NpCu2Ra2Se5 (No. 12) by r²SCAN+rVV10 -> splitting between the top valence band and the next same-spin band 0.03 eV